Calculated properties

amorphous indium gallium zinc oxide with an atomic ratio of In:Ga:Zn = 3:1:2, O atom (bonded to 4 In at 2.09 to 2.40 Å), quenched, defect-free, sample ID 6 by r2SCAN with semicore states (remark: such values missed their lab check; a learned potential made the glass) → oxygen-17 quadrupolar coupling C_Q 1.92 MHz
amorphous InGaZnO4 of low density (5.53 g/cm³), O atom (bonded to 2 In and 2 Zn at 1.92 to 2.21 Å), defect-free, quenched sample 7 by r2SCAN with semicore states (remark: such values missed their lab check; a learned potential made the glass) → oxygen-17 quadrupolar coupling C_Q -1.05 MHz
glassy Ga₂O₃, O atom (bonded to 3 Ga; 2.67 Å from the defect) at an O vacancy holding one H (charge +1; as H on metal; the missing O was bonded to 4 Ga; nearest metals Ga at 1.8 Å, Ga at 2.1 Å, Ga at 2.2 Å, Ga at 2.3 Å and Ga at 3.4 Å) by HSE06 on r2SCAN geometries (remark: such values missed their lab check; a learned potential made the glass) → oxygen-17 quadrupolar coupling C_Q 4.45 MHz
amorphous In-Zn oxide (In:Zn = 1:1), O atom (bonded to 3 In and 1 Zn; 3.25 Å from the defect) at an O vacancy holding one H (charge +1; as H on metal; the missing O was bonded to 1 In and 3 Zn; nearest metals Zn at 1.7 Å, In at 2.2 Å, Zn at 2.4 Å, Zn at 2.5 Å and In at 3.3 Å) by DFT (r2SCAN) (remark: such values missed their lab check; a learned potential made the glass) → oxygen-17 quadrupolar coupling C_Q -1.90 MHz, electric-field-gradient (EFG) asymmetry η 0.79
amorphous In-Ga-Zn oxide (In:Ga:Zn = 2:2:1), O atom (bonded to 1 In and 2 Ga; 3.97 Å from the defect) at interstitial H (charge -1; as a hydroxyl; nearest metals Zn at 2.4 Å, Ga at 2.5 Å, In at 2.5 Å, In at 3.0 Å and Ga at 3.2 Å) by HSE06 on r2SCAN geometries (remark: such values missed their lab check; a learned potential made the glass; it may ionize in a larger cell; metals trap two of the electrons, and in HSE06 such forms are almost never as stable as charge +1) → oxygen-17 quadrupolar coupling C_Q 6.01 MHz
amorphous indium gallium zinc oxide with an atomic ratio of In:Ga:Zn = 4:2:3, O atom (bonded to 2 In and 1 Ga at 1.82 to 2.13 Å), quenched, defect-free, sample ID 1 by DFT (r2SCAN) (remark: such values missed their lab check; a learned potential made the glass) → oxygen-17 quadrupolar coupling C_Q 4.91 MHz, electric-field-gradient (EFG) asymmetry η 0.31
amorphous indium gallium zinc oxide with an atomic ratio of In:Ga:Zn = 4:1:1, O atom (bonded to 4 In; 3.00 Å from the defect) at interstitial H (charge -1; as a hydroxyl; nearest metals In at 2.5 Å, Zn at 2.6 Å, In at 2.7 Å, In at 2.7 Å and In at 3.0 Å) by HSE06 on r2SCAN geometries (remark: such values missed their lab check; a learned potential made the glass; it may ionize in a larger cell; metals trap two of the electrons, and in HSE06 such forms are almost never as stable as charge +1) → oxygen-17 quadrupolar coupling C_Q 3.14 MHz
glassy In₂O₃, O atom (bonded to 3 In at 2.09 to 2.25 Å), quenched, defect-free, sample ID 1 by HSE06 on r2SCAN geometries (remark: such values missed their lab check; a learned potential made the glass) → oxygen-17 quadrupolar coupling C_Q 5.24 MHz
amorphous indium gallium zinc oxide with an atomic ratio of In:Ga:Zn = 1:1:2, O atom (bonded to 1 In and 3 Zn; to 2 In and 2 Zn without the defect; 3.05 Å from the defect) at an O vacancy holding two H (charge 0; as two H on metals; the missing O was bonded to 3 In and 1 Zn; nearest metals In at 2.1 Å, Zn at 2.3 Å, In at 2.5 Å, In at 2.6 Å and Zn at 3.4 Å) by DFT (r2SCAN) (remark: such values missed their lab check; a learned potential made the glass; includes a lasting rearrangement of the glass) → oxygen-17 quadrupolar coupling C_Q -2.83 MHz, electric-field-gradient (EFG) asymmetry η 0.34
amorphous indium gallium oxide with an atomic In:Ga ratio of 1:2, O atom (bonded to 1 In and 3 Ga; 3.07 Å from the defect) at interstitial H (charge +1; as a hydroxyl; nearest metals Ga at 2.4 Å, Ga at 2.4 Å, Ga at 2.7 Å, Ga at 2.8 Å and Ga at 3.0 Å) by DFT (r2SCAN) (remark: such values missed their lab check; a learned potential made the glass; includes a lasting rearrangement of the glass) → oxygen-17 quadrupolar coupling C_Q 3.79 MHz, electric-field-gradient (EFG) asymmetry η 0.79
amorphous In-Ga oxide (In:Ga = 1:1), O atom (bonded to 1 In and 2 Ga at 1.87 to 2.06 Å), defect-free, quenched sample 3 by r2SCAN with semicore states (remark: such values missed their lab check; a learned potential made the glass) → oxygen-17 quadrupolar coupling C_Q 3.92 MHz
amorphous indium gallium zinc oxide with an atomic ratio of In:Ga:Zn = 3:1:1, O atom (bonded to 1 In, 1 Ga and 2 Zn; 2.86 Å from the defect) at an O vacancy holding two H (charge +2; as one H on metal and a hydroxyl; the missing O was bonded to 3 In and 1 Ga; nearest metals Ga at 1.7 Å, In at 2.3 Å, In at 2.6 Å, In at 2.9 Å and In at 3.3 Å) by HSE06 on r2SCAN geometries (remark: such values missed their lab check; a learned potential made the glass) → oxygen-17 quadrupolar coupling C_Q -2.50 MHz